| crystal | space group | system | theory | remark | lowest of the three local vibrational mode energies of O (host atoms fixed) [meV] | energy quantum of the second-highest of the three localised oxygen vibrations with the host held fixed [meV] | highest vibrational mode energy ħω of O (host atoms fixed) [meV] |
|---|---|---|---|---|---|---|---|
| Ta5N6 | P63/mcm | O trapped at a vacancy of Ta, the lowest of the inequivalent Ta sites, O next to 2 Ta and 4 N | r2SCAN | the real crystal is probably full of vacancies, unlike this ideal one | 43 | 77 | 93 |